- hexacoordinate site on the (100) face of ScF3, ligand transfer F* + HCl → Cl* + HF, which hands Cl to a top Sc atom (originally bonded to 6 F), 1.62 nm² cell: r2SCAN+rVV10 Bader charge of the reacting Sc atom at the transition state 2.27 e, Bader charge of the reacting F atom at the transition state -0.77 e, Bader charge of the reacting H atom at the transition state 0.47 e, Bader charge of the reacting Cl atom at the transition state -0.44 e